{"compound": "the reaction N2H4* → NH2NH* + H* on Ir(111) precovered with 7.8 NH per nm²", "system": "1.03 nm² cell", "method": "optB88-vdW//rev-vdW-DF2", "remark": "the same calculation in rev-vdW-DF2 missed its lab check on clean surfaces' barriers", "energy of the transition state less that on the clean surface, both relative to the gas [eV]": 1.10}
{"compound": "Zr(NEtMe)4 adsorbed on TiN(111), with a full layer of O in the places of the next N", "system": "adsorbed as the whole molecule, 0.68 per square nanometre", "method": "r2SCAN+rVV10", "remark": "an idealized termination; a bond of the surface opens", "net Bader charge on the adsorbate [e]": 0.31, "work function change on adsorption [eV]": -2.15}
{"compound": "amorphous Al₂O₃ with one added Co atom", "system": "q = +3, midgap Fermi level, mean over the most stable site in each supercell", "method": "PBEsol on r2SCAN geometries", "remark": "not checked against measurements; a learned potential made the glass; an electronic state is unsure", "solution energy (against bulk Co) [eV]": 3.95, "solution energy (against a free Co atom) [eV]": -1.87}
{"compound": "the aqueous cleavage of the Ge-Si bond of Ge(OH)3-SiH3 (a cluster model of SiGe) by HF", "system": "3 further explicit waters, etchant at 1 mol/L, associative path", "method": "ωB97M-V/C-PCM//B3LYP-D4", "remark": "this method missed its lab check; ωB97M-V's barriers for Ge and SiGe are far above those from measured etch rates", "Gibbs energy barrier at 25 °C (largest rise from the reactants or any minimum reached first) [kJ/mol]": 183.4, "log10 of the Eyring rate per bond in s⁻¹ (25 °C, 1 mol/L of etchant)": -19.3}
{"compound": "electron-induced heterolytic cleavage TeO₂(OH)₂ → TeO(OH)₂⁺ + O⁻ in the gas phase", "method": "r2SCAN-D4//ωB97X-D3(BJ)", "remark": "not checked against measurements", "thermochemical threshold energy at 0 K [eV]": 10.66}
{"compound": "underdense amorphous InGaZnO₄ of density 5.53 g/cm³", "system": "O atom (bonded to 1 In, 1 Ga and 2 Zn; 3.81 Å from the defect) at interstitial H (charge -1; as a hydroxyl; nearest metals Zn at 2.4 Å, Zn at 2.5 Å, Zn at 2.7 Å, In at 3.2 Å and Ga at 3.3 Å)", "method": "HSE06 on r2SCAN geometries", "remark": "such values missed their lab check; a learned potential made the glass; it may ionize in a larger cell; metals trap two of the electrons, and in HSE06 such forms are almost never as stable as charge +1; includes a lasting rearrangement of the glass", "quadrupole coupling C_Q of ¹⁷O [MHz]": -2.64}
{"compound": "non-crystalline SiO₂ carrying 4.1 OH per nm² of surface", "system": "surface O atom (bonded to 2 Si, and to Zr of the adsorbate; 1.2 Å below the adsorbate-free surface's top heavy atom; one of 2 alike) beside intact adsorbed Zr(NMe2)4, adsorbed at an areal density of 0.69/nm²", "method": "r2SCAN+rVV10", "remark": "one small patch, and a learned potential made the glass; the surface is metastable, as it has a lower form; at best metastable, as a reacted form is lower", "shortest bond length O-Si [Å]": 1.62, "longest bond length O-Si [Å]": 1.68, "bond length O-Zr (to the adsorbate) [Å]": 2.51}
{"compound": "chromium–manganese neutral-atom pair in isolation", "system": "lowest-lying state found, central collision (b = 0), energy in the centre-of-mass frame", "method": "scalar-relativistic PBE0", "remark": "not checked against measurements", "distance of closest approach (at 1 eV) [Å]": 1.865, "distance of closest approach (at 3 eV) [Å]": 1.579, "distance of closest approach (at 10 eV) [Å]": 1.278, "distance of closest approach (at 30 eV) [Å]": 1.093, "distance of closest approach (at 100 eV) [Å]": 0.877, "distance of closest approach (at 300 eV) [Å]": 0.688}
{"compound": "wurtzite GaN", "system": "pair made of a Fe substitutional on Ga and a vacancy on the N sublattice (Fe_{Ga}–V_{N}), S = 5/2 center, net charge +3, symmetry ~C3v", "method": "r2SCAN on HSE06 geometries", "net spin on all the Fe atoms [electrons]": 3.92, "net spin on all the Ga atoms [electrons]": 0.12, "net spin on all the N atoms [electrons]": 0.95}
{"compound": "wurtzite GaN with Gd on 33.3% of the cation sites", "system": "(0001) film at -1% biaxial strain, one quasi-random Ga32Gd16N48 cell", "method": "r2SCAN", "remark": "not checked against measurements", "electromechanical coupling kt² [%]": 4.9}
{"compound": "Si(100)-(2×1), with one F on each dimer atom", "system": "recoil ejection of SiF from the surface, kick along the outward normal to the group SiF as a whole, which has 3 Si-Si bonds to the surface and whose Si lies 1.51 Å below the highest atom, 1.18 nm² cell at 0 K", "method": "RPBE on r2SCAN geometries", "remark": "the same calculation in r2SCAN missed its lab check on differences between elements' cohesive energies", "frozen-atom removal energy (to take neutral SiF far away with every atom frozen) [eV]": 5.46}
{"compound": "gaseous CHF2CF2CH2F", "system": "name: 1,1,2,2,3-pentafluoropropane", "method": "r2SCAN-D4//ωB97X-D3(BJ)", "remark": "not checked against measurements; not a one-electron transition, so may not be a spectrum's first strong band; the ion is at best metastable", "anion vertical detachment energy (the anion is in loosely held pieces) [eV]": 4.42}
{"compound": "an isolated pair of neutral O and Xe atoms", "system": "lowest electronic state found, relative to the separate atoms", "method": "scalar-relativistic Hartree-Fock", "remark": "not checked against measurements", "interaction energy (0.2 Å apart) [eV]": 7917.2, "interaction energy (0.25 Å apart) [eV]": 4883.9, "interaction energy (0.3 Å apart) [eV]": 3227.0, "interaction energy (0.35 Å apart) [eV]": 2252.6, "interaction energy (0.4 Å apart) [eV]": 1622.4, "interaction energy (0.45 Å apart) [eV]": 1182.8}
{"compound": "bare RuAl(110)", "system": "surface Al atom (bonded to 6 Ru and 4 Al, and to O of the adsorbate; 0.2 Å below the adsorbate-free surface's top heavy atom) beside intact adsorbed WOCl4, coverage 1.00 per nm²", "method": "RPBE ΔSCF on r2SCAN+rVV10 geometries", "remark": "its lab check passed, but had no case like this; at best metastable, as a reacted form is lower", "core-level Al 2p3/2 binding-energy shift (relative to the substrate's own line) [eV]": 0.42}
{"compound": "a-Ga-Zn-O (cation ratio Ga:Zn = 1:1)", "system": "Ga atom (bonded to 4 O; 3.19 Å from the defect) at an O vacancy holding one H (charge +1; as H on metal; the missing O was bonded to 2 Ga and 2 Zn; nearest metals Zn at 1.6 Å, Zn at 1.9 Å, Ga at 3.1 Å, Zn at 3.1 Å and Ga at 3.2 Å)", "method": "r2SCAN", "remark": "such values missed their lab check; a learned potential made the glass; includes a lasting rearrangement of the glass", "quadrupole coupling C_Q of ⁷¹Ga [MHz]": 20.4, "field-gradient asymmetry η": 0.46}
{"compound": "non-crystalline Al₂O₃ with 7.2 surface OH groups per square nanometer", "system": "reaction [C6H5N]H* + HfCl4 → [C6H5N]HfCl3* + HCl at a full inhibitor layer of aniline (bound by aniline + OH* → C6H6N* + H2O; 4.5 per nm²), less one molecule per cell,, cell footprint 1.11 nm²", "method": "r2SCAN+rVV10", "remark": "not checked against measurements; one patch of a glass that a learned potential made; the slab has a lower form", "transition-state energy (relative to the separated reactants) [eV]": 0.25, "activation barrier (from the adsorbed state) [eV]": 1.72, "reaction energy (from the separated reactants to the adsorbed products) [eV]": -0.03, "reaction energy (from the separated reactants to the separated products) [eV]": -0.38}
{"compound": "a-In–Ga–Zn–O with cation ratio In:Ga:Zn = 1:1:2", "system": "Zn atom (bonded to 4 O; 2.93 Å from the defect) at an O vacancy (charge +2; the missing O was bonded to 1 In, 1 Ga and 2 Zn; nearest metals Zn at 2.4 Å, In at 2.5 Å, Zn at 2.7 Å, Zn at 2.9 Å and Ga at 3.0 Å)", "method": "LAK on r2SCAN geometries", "remark": "such values missed their lab check; a learned potential made the glass; includes a lasting rearrangement of the glass", "quadrupole coupling C_Q of ⁶⁷Zn [MHz]": 21.0}
{"compound": "monoclinic HfO2", "space_group": "P21/c", "system": "Zr on Hf's site next to interstitial H, net spin 1 μB at charge 0 and 0 μB at charge -1, in a metastable form at charge 0", "method": "r2SCAN", "remark": "one charge is never the lowest (negative U); the host also self-traps holes; such energies were too low in their lab check", "vertical emission energy if radiative (hole capture at charge -1) [eV]": 0.45, "vertical photoionization energy (hole release from charge 0) [eV]": 3.84}
{"compound": "gas-phase reaction WF6 + B(OH)(OSiH3)2 → W(OB(OSiH3)2)F5 + HF", "system": "second reactant: a molecular model of boron's hydroxyl; surface modeled: silica", "method": "ωB97M-V//ωB97X-D3(BJ)", "remark": "not checked against measurements", "activation enthalpy at 298 K (from separated reactants, singlet path) [kJ/mol]": 79.3}
{"compound": "an O vacancy near the interface of SiO2 on Si0.75Ge0.25(110) strained to Si", "system": "0.6 Å into the amorphous SiO2 from interface 2, at a site bonded to 2 Si", "method": "r2SCAN", "remark": "one site in one model; one charge is only metastable; not converged with the cell's size; the same calculation in HSE06 missed its lab check", "transition level above valence band of Si0.75Ge0.25 (+2/+1) [eV]": -0.32, "transition level above valence band of Si0.75Ge0.25 (+2/0) [eV]": -1.64}
{"compound": "polar orthorhombic Hf₀.₅Zr₀.₅O₂ (space group Pca2_1) with 3.12% of the cations replaced by Y and 3.12% by Ta", "system": "0 GPa, Hf₁₅Zr₁₅YTaO₆₄ quasirandom supercell, single configuration", "method": "r2SCAN", "remark": "not checked against measurements", "lattice constant a [Å]": 5.271, "lattice constant b [Å]": 5.056, "lattice constant c [Å]": 5.084}
{"compound": "cubic GaP", "space_group": "F-43m", "system": "Si substituting for P at the (111) coherent twin boundary, twinned by rotation, not reflection, net charge -1", "method": "PBEsol on rescaled r2SCAN geometries (VASP)", "remark": "not checked against measurements; uncertain by about 0.005 eV from the potential step across the fault", "segregation energy (on the site nearest the fault plane, negative if bound, from the side of the polar fault on which the guest's energy is lower) [eV]": 0.008, "segregation energy (on the lowest site near the fault, negative if bound, from the side of the polar fault on which the guest's energy is lower) [eV]": -0.002}
{"compound": "O in bcc Mo (lattice diffusion)", "method": "PBEsol", "remark": "the same calculation in r2SCAN missed its lab check", "energy of the substitutional O above the most stable state of O there [eV]": 0.21, "energy of the interstitial O above the most stable state of O there [eV]": 0.00}
{"compound": "D022 NbPd₃", "space_group": "I4/mmm", "system": "J ∥ [010] on (100), single crystal, Fuchs-Sondheimer-type diffuse surfaces with p = 0", "method": "r2SCAN + a Boltzmann size-effect model", "remark": "not checked against measurements; its bulk resistivity comes from a calculation that missed its lab check", "thin-film resistivity at 295 K (5 nm thick) [μΩ cm]": 20.1, "thin-film resistivity at 295 K (10 nm thick) [μΩ cm]": 16.1, "thin-film resistivity at 295 K (20 nm thick) [μΩ cm]": 13.7}